{"compound": "9R-barium metasilicate", "experiment": "BaSiO3 (P212121): density = 4.4 g/cm³ (given as specific gravity)", "method": "DFT (r2SCAN)", "density ρ [g/cm³]": 5.98, "formation energy with respect to competing phases [meV per atom]": 256, "atomisation energy per atom [eV atom⁻¹]": 6.03}
{"compound": "rhombohedral boron monosulfide", "method": "rev-vdW-DF2", "density ρ [g/cm³]": 2.60}